Simulation summary

We ran r2SCAN meta-GGA on ruthenium replacing germanium (Ru_{Ge}) in rutile GeO2 (space group P42/mnm, No. 136) (remark: this charge state isn't settled) and found that its Bader charge on Ru for defect charge state q = +1 is 2.23 e.